Calculated properties

Calculations on the etch step (*O)3Si(OH) + HF(g) + H2O(g) → (*O)2SiF(OH) + *OH + H2O(g) (HF breaking the Si-O back bond, with H2O as the proton's relay) on amorphous SiO2 surface with an OH density of 4.1 nm⁻² (at a site where one Si atom starts bonded to O at 1.59, O at 1.61, O at 1.64, O at 1.65 Å, 1.45 nm² cell) with ωB97M-V//r2SCAN+rVV10 with a CCSD(T) cluster correction (remark: not checked against measurements; one patch of a glass that a learned potential made; one site of one small amorphous model; the surface is metastable, as it has a lower form) yield a co-adsorption energy of both molecules before reaction (negative if bound) of -1.23 eV, an overall reaction energy, separated reactants to separated products of -1.08 eV and an energy of the adsorbed product state with respect to the separated reactants of -1.80 eV.